DFT results

At the r²SCAN level, Ho2Ir6B (space group Fm-3m) shows a shear elastic modulus of 126 GPa and a tensile modulus of 324 GPa. At the r²SCAN level, Ca2Ag2SiO5 (space group #12) shows a volume of 14.8 Å³ per atom. At the r²SCAN+U level, Fr2NiFeO4 (space group P21/m) shows a shear elastic modulus of 28 GPa and a tensile modulus of 74 GPa. According to PBEsol+DMFT at 600 K with a fixed double counting, paramagnetic, Co2NiIn7 (space group #139) (double counting: fixed, bands: pbesol, kelvin: 600) has a paramagnetic DMFT band gap of 0.0 eV, an effective mass enhancement from dynamical mean-field theory of 1.58, an electronic specific heat coefficient γ per formula unit from dynamical mean-field theory of 25.9 mJ/(mol K²), a largest long-lived local moment along one axis in paramagnetic DMFT of 0.49 Bohr magnetons and a largest equal-time local moment along one axis in DMFT of 1.45 Bohr magnetons. According to r²SCAN, AlB2-type ZrB2 (space group #191) has a shear strain at peak stress of 30 % and a (001)[100] ideal shear strength of 42.3 GPa. At the r²SCAN+rVV10 level, CuGaSn2O6 (space group #12) (spin polarisation off) shows a volume of 11.9 Å³ per atom. At the r²SCAN level, Sc2MoN (space group #129) shows a mass density of 5.38 g/cm3, an energy above the convex hull of competing phases of 19 meV per atom, an energy of cohesion of 5.70 eV per atom and a D(EF) of 0.38 per eV per atom. At the r²SCAN+U+rVV10 level, W2MoO7 (space group P2/c) shows a mass density of 8.19 g/cm3 and an energy above the convex hull of competing phases of 54 meV per atom. According to r²SCAN, SrLaIn4 (space group #187) has a total magnetic moment per atom of 0.00 μB/atom. At the r²SCAN level, Tc2ZnSi3 (space group #129) shows a shear elastic modulus of 123 GPa and a tensile modulus of 304 GPa. At the r²SCAN level, Zr2Ge3 (space group #119) shows a total magnetic moment per atom of 0.00 μB/atom. At the r²SCAN+rVV10 level, the (10-14) facet of Cs2HgP (space group #166) shows a surface formation energy of 0.28 J/m2.